Simulation summary

We ran r2SCAN on HSE06 geometries on interstitial C in 4H-SiC (space group P63mc) (4H polytype, charge -1, spin 1/2, about Cs symmetry, nucleus: Si with 4 C at 1.78 to 1.90 Å, 2.53 Å from the atom with the most spin, mean of 2 alike) (remark: the isotropic part lacks core polarization) and found that its isotropic ²⁹Si hyperfine coupling a is -108 MHz and its axial ²⁹Si hyperfine coupling b (A∥ = a + 2b) is -7.14 MHz.
We ran ωB97M-V/C-PCM//B3LYP-D4 on HF2⁻-mediated Si–Sn bond scission in the SiGeSn model cluster SiH3-SnH3 in water (3 additional explicit H₂O, etchant at 1 mol L⁻¹, associative reaction path) (remark: this method missed its lab check) and found that its Gibbs energy barrier at 25 °C (largest rise from the reactants or any minimum reached first) is 53.3 kJ/mol and its log10 of the Eyring rate per bond in s⁻¹ (25 °C, 1 mol/L of etchant) is 3.5.